Simulation summary

Task: estimate the HSE06 result for the (001) CaMgAuAl surface [C2/m] (film 22.7 angstroms in thickness) (remark: doubtful: it includes the strain energy of another functional's geometry).
Answer: γ_surf 0.95 J m-2

Task: estimate the HSE06 result for the (100) Ru3Rh surface [Imm2] (film 4.0 angstroms in thickness) (remark: doubtful: it includes the strain energy of another functional's geometry).
Answer: γ_surf 3.18 J m-2

Q: What does rVV10 give for the (100) SrPtGe3 surface [I4mm] (film 6.7 angstroms in thickness) (remark: doubtful: it includes the strain energy of another functional's geometry)?
A: The γ_surf is 0.78 J m-2.

Task: estimate the MS-PBEl result for the (110) surface of FrInO2 [I-42d] (11.2 Å film) (remark: doubtful: it includes the strain energy of another functional's geometry).
Answer: γ_surf 0.55 J m-2

Q: What does PBEsol+D3 give for the (0001) tysonite-type BiF3 surface (film 3.6 angstroms in thickness) (remark: doubtful: it includes the strain energy of another functional's geometry)?
A: The γ_surf is 0.50 J m-2.

Task: estimate the r2SCAN result for the (110) MgNb2Rh3 surface [P4/mmm] (film 8.3 angstroms in thickness).
Answer: γ_surf 2.11 J m-2

Task: estimate the PET-OMat-S (machine-learned potential) result for the (001) LuB12 surface [Fm-3m] (film 7.4 angstroms in thickness).
Answer: γ_surf 3.43 J m-2

Q: What does optB88-vdW give for the (001) V4Rh4Co surface [I4/mmm] (film 7.3 angstroms in thickness) (remark: doubtful: it includes the strain energy of another functional's geometry)?
A: The γ_surf is 2.84 J m-2.